## TaPtS₄ (P2/m)
r2SCAN+D3(BJ) results
formation energy: -0.77 eV per atom

## Ni₃In₅Sn₃Sb (Amm2)
PBEsol results
computed band gap: 0.00 eV